compound; symmetry; functional; crystal density [g/cm^3]; energy relative to competing phases [meV per atom]; cohesive energy [eV per atom]; DOS(EF) [per eV per atom]
NaCa3Mn6O16; Cm; r²SCAN; 4.08; 26; 5.12; 0.12